We ran RPBE//r2SCAN+rVV10 on the removal of one surface atom as SiBr(g) on Si(100)(2×1)-H (one H atop each dimer atom) with 3.4 Br per nm² substituted for H (1.18 nm² cell) (remark: not checked against measurements; an upper bound) and found that its lowest removal energy found among the sites, with any ligands supplied by the surface is 5.29 eV.